First-principles data

DFT (LDA) run on zinc blende Si0.5Ge0.5 finished: volume = 21 Å³/atom
DFT-PBE run on ReSeTe (space group No. 164) finished: calculated band-gap energy = 0.0 eV
PBE+D3(BJ) run on CuO (space group No. 194), under 1.5 GPa pressure finished: ΔV/V = -3.554 %
DFT-HSE06 run on RbOH (space group P21/m), +1.5% biaxial strain in the (010) plane finished: calculated Eg^dir = 4.955 eV
DFT-PBE run on AlNaSi2O6 jadeite finished: calculated band-gap energy = 5.2 eV
DFT-PBEsol run on MgCd2Te3 (space group P3m1), -1.2% uniaxial strain along [11-20] finished: ⟨ε⊥⟩ = 0.409 %
GW (G0W0@PBE) run on InAuCl4 (space group No. 12), under 1 GPa pressure finished: calculated Eg^dir = 2.502 eV
revPBE run on B4Ge (space group No. 166) finished: volume = 10 Å³/atom
SevenNet-0 (machine-learned potential) run on ordered Ba0.5Sr0.5ZrO3 (space group No. 25) finished: volume = 15 Å³/atom
DFT-PBEsol run on MgGeTi2O6 (space group No. 146), -3% biaxial strain parallel to (11-20) (remark: doubtful) finished: conduction-band effective mass = 1.97 m0
PBE0@PBE run on GaYCaO4 (space group No. 107) finished: calculated band-gap energy = 6.3 eV
DFT-PBEsol run on ordered Ge0.8Si0.2 (space group No. 74), +1.5% biaxial strain parallel to (001) finished: longest Si bond length in the first coordination shell = 2.428 Å, strain perpendicular to the (001) plane = -1.179 %